{"compound": "SiO₂ (silicon(IV) oxide)", "system": "recoiling O atom, α-quartz type, PKA coordinated by 2 Si, 180-atom supercell, 0 K, recoil direction [-0.02 0.02 0.01 -1], 43° from the direction to a bonded neighbor, impact parameter 1.1 Å with the Si atom 1.2 Å ahead, PKA energy 22.6 eV, single trajectory", "method": "r2SCAN molecular dynamics", "displacement of the primary knock-on atom from its lattice site at 2.73 fs [Å]": 0.44, "displacement of the primary knock-on atom from its lattice site at 4.1 fs [Å]": 0.64, "displacement of the primary knock-on atom from its lattice site at 5.55 fs [Å]": 0.83, "displacement of the primary knock-on atom from its lattice site at 8.76 fs [Å]": 1.23, "displacement of the primary knock-on atom from its lattice site at 12.19 fs [Å]": 1.61, "displacement of the primary knock-on atom from its lattice site at 19.08 fs [Å]": 2.26}
{"compound": "amorphous indium-zinc oxide (1:1 In:Zn)", "system": "O atom (bonded to 3 In and 1 Zn at 1.91 to 2.26 Å), pristine, quenched model 4", "method": "LAK on r2SCAN geometries", "remark": "such values missed their lab check; a learned potential made the glass", "¹⁷O quadrupole coupling constant (C_Q) [MHz]": 2.05}
{"compound": "an isolated pair of neutral Fe and Xe atoms", "system": "lowest electronic state found", "method": "scalar-relativistic r2SCAN", "excitation energy from the lowest to the next electron configuration found at 1.3 Å [eV]": 0.13, "excitation energy from the lowest to the next electron configuration found at 1.4 Å [eV]": 0.11, "excitation energy from the lowest to the next electron configuration found at 1.5 Å [eV]": 0.10, "excitation energy from the lowest to the next electron configuration found at 1.6 Å [eV]": 0.10, "excitation energy from the lowest to the next electron configuration found at 1.8 Å [eV]": 0.05, "excitation energy from the lowest to the next electron configuration found at 2 Å [eV]": 0.10}
{"compound": "gas-phase reaction ZnMe(SiCl3) → ZnMe + SiCl3", "method": "a collision-limit estimate on ωB97M-V//PBE0-D3(BJ)", "remark": "not checked against measurements", "log10 of the upper limit to the high-pressure-limit rate constant (s⁻¹) at 200 °C": -15.2, "log10 of the upper limit to the high-pressure-limit rate constant (s⁻¹) at 300 °C": -9.3, "log10 of the upper limit to the high-pressure-limit rate constant (s⁻¹) at 400 °C": -5.1}
{"compound": "hexagonal TaSi₂ (tantalum disilicide)", "space_group": "P6₂22", "system": "Ta-site vacancy", "method": "PBEsol + transition-state theory with r2SCAN vibrations", "remark": "the same calculation in r2SCAN missed its lab check on diffusion in compounds; a lower path may exist", "base-10 logarithm of the c-axis defect diffusivity in cm²/s at 300 °C": -44.6}
{"compound": "gaseous Fe(tfac)2", "system": "tfac: trifluoroacetylacetonato", "method": "ωB97M-V//PBE0-D3(BJ)", "multiplicity (2S + 1) of the ground state": 5}
{"compound": "near-interfacial H_i defect in the SiO₂-on-4H-SiC(11̄00) structure", "system": "on the a-SiO₂ side, 5.6 Å from interface 2, bonds: 1 O at charge +1, 1 Si at charge -1", "method": "HSE", "remark": "one site in one model; the H stays a proton, with its electrons on the stack's own atoms", "net spin moment of the cell at charge 0 [μ_B]": 1, "nearest-neighbour distance of the H atom (H–O), q = 0 [Å]": 0.959, "IAO atomic charge of H for the defect in charge state 0 [e]": 0.41, "Hirshfeld spin on the main spin-bearing atom, Si, q = 0 [μ_B]": 0.61}
{"compound": "aqueous conversion of [Ni(C6H5O7)(OH)(H2O)2]²⁻ (octahedral, triplet, ligand bound by 1 alcohol OH and 2 carboxyl O, protonated at coordinated alcohol O) to [Ni(C6H5O7)(OH)(H2O)3]²⁻ (octahedral, triplet, ligand bound by 1 alcohol OH and 1 carboxyl O, protonated at coordinated alcohol O)", "system": "balanced by liquid water; ligand, in any protonation state: citrate", "method": "ωB97M-V/SMD//B3LYP-D4 with no outer waters", "remark": "not checked against measurements", "standard Gibbs energy change (ΔG°, 25 °C) [kJ/mol]": 35.1}
{"compound": "a-InGaZnO₄", "system": "O atom (bonded to 1 In, 1 Ga and 2 Zn; 2.74 Å from the defect) at interstitial H (charge -1; as H on metal; nearest metals Zn at 1.6 Å, Zn at 1.8 Å, In at 2.7 Å, In at 2.7 Å and Zn at 3.2 Å)", "method": "r²SCAN", "remark": "such values missed their lab check; a learned potential made the glass; usually not the lowest form at this charge; includes a lasting rearrangement of the glass", "¹⁷O quadrupole coupling constant (C_Q) [MHz]": 3.01, "electric field gradient asymmetry parameter": 0.53}
{"compound": "added nitrogen atom in amorphous Ti₃₇Al₂₇C₃₆", "system": "in one cell, at the highest saddle of the easiest endless path, with nearby atoms Al 1.84, Ti 2.01, Al 2.08, Ti 2.47 Å away", "method": "r²SCAN", "remark": "a learned potential made the glass; no mode is imaginary here, as the unstable one also moves the host", "N vibrational frequency (frozen host, lowest of three modes) [cm⁻¹]": 39, "frequency of the second-lowest of the three nitrogen vibrational modes with the host held fixed [cm⁻¹]": 466, "vibrational frequency ν_max of N (highest of 3 modes, fixed host) [cm⁻¹]": 629}
{"compound": "gaseous NiCl2(thf)", "system": "thf: tetrahydrofuran", "method": "ωB97M-V//PBE0-D3(BJ)", "relative energy of the broken-symmetry singlet (triplet = 0) [kJ/mol]": 58.9}
{"compound": "non-crystalline In–Ga–Zn oxide with [In]:[Ga]:[Zn] = 2:1:1", "system": "O atom (bonded to 1 In, 1 Ga and 1 Zn; to 2 In, 1 Ga and 1 Zn without the defect; 2.66 Å from the defect) at an O vacancy (charge 0; the missing O was bonded to 1 In, 1 Ga and 1 Zn; nearest metals Ga at 1.4 Å, In at 1.8 Å, Zn at 2.0 Å, In at 3.6 Å and In at 3.8 Å)", "method": "LAK on r2SCAN geometries", "remark": "such values missed their lab check; a learned potential made the glass", "¹⁷O quadrupole coupling constant (C_Q) [MHz]": 4.20}
{"compound": "3-layer MoSe₂ slab in the AbA-CaC-AcA stacking configuration", "system": "anion positions in capital letters, lowest atomic plane first", "method": "LDA", "remark": "not checked against measurements", "difference in mean electrostatic potential at the atomic sites (layer 2 minus layer 1, counted from the bottom) [mV]": 78.6, "difference in mean electrostatic potential at the atomic sites (layer 3 minus layer 2, counted from the bottom) [mV]": -12.7}
{"compound": "free-standing (110) slab of polar orthorhombic (Pca21) HfO₂ with 6 cation layers", "system": "without surface passivation, polar axis along [001]", "method": "r2SCAN+rVV10", "remark": "not checked against measurements", "γ_surf (mean of both faces) [J/m²]": 2.06, "energy with respect to the bulk monoclinic (P21/c) phase [meV per cation]": 824.7, "energy of the parent bulk crystal relative to the bulk monoclinic (P21/c) phase [meV per cation]": 44.8, "size of the vacuum-level shift from one face to the other [eV]": 0.00}
{"compound": "amorphous Al₂O₃ capped with amorphous HfO₂", "system": "O atom (bonded to 1 H at 1.00 Å and 3 Hf at 2.14 to 2.34 Å; bonded to the added H; 4.2 Å into the amorphous HfO2 from the interface) at interstitial H (charge +1; 4.7 Å into the amorphous HfO2 from the interface) in a stack", "method": "HSE", "remark": "one small model of the interface", "IAO atomic charge of oxygen in the electronic ground state [e]": -0.76}
{"compound": "CCHCHCHCHC adsorbed on Si-terminated TiSi(210) (axes b < c < a)", "method": "rev-vdW-DF2", "remark": "this method missed its lab check", "energy of formation from CH₄(g) and H₂(g) [eV]": 6.62}